{"compound": "Rb₂CrCl₄ (rubidium tetrachlorochromate(II))", "space_group": "I4/mmm", "system": "(100)-oriented surface, 5.0 Å film", "method": "r²SCAN", "surface energy per unit area [J m⁻²]": 0.19}
{"compound": "FeNb₂S₆", "system": "selenium on the sulfur site (site 1 of 3) in a sheet, 1 in 18", "method": "r2SCAN+rVV10", "DOS within ~0.4 eV of EF [states/eV per atom]": 0.197, "spin polarization near the Fermi level [%]": -17.12, "total magnetization of the cell [Bohr magnetons]": 7.415, "largest local magnetic moment (spin contribution) [Bohr magnetons]": 2.539}
{"compound": "Ta4W4Mo3", "space_group": "C2/m", "method": "LDA", "DOS within ~0.4 eV of EF [states/eV per atom]": 0.534}
{"compound": "CaMn₂SnO₆", "space_group": "R3", "system": "cobalt on the manganese site (site 2 of 2), 1 in 8", "method": "HSE", "remark": "doubtful: two programs disagree under PBEsol", "substitution energy E_sub [eV]": 0.92}
{"compound": "AuAg4In7", "space_group": "Amm2", "system": "neutral B interstitial, 24-atom cell, from the pure elements", "method": "HSE", "remark": "doubtful: it includes the strain energy of another functional's geometry", "ΔEf [eV]": 1.94}
{"compound": "L21 CrCo₂Ge(110) surface", "system": "6.0 Å film", "method": "SevenNet-0 (machine-learned potential)", "surface energy per unit area [J m⁻²]": 1.51}
{"compound": "Mg4NiO5", "space_group": "C2/m", "method": "GGA-PBEsol", "formation energy per atom [eV atom⁻¹]": -2.34}
{"compound": "palmierite-type K₂PbMo₂O₈", "method": "r²SCAN", "atomic volume [Å³/atom]": 16.7}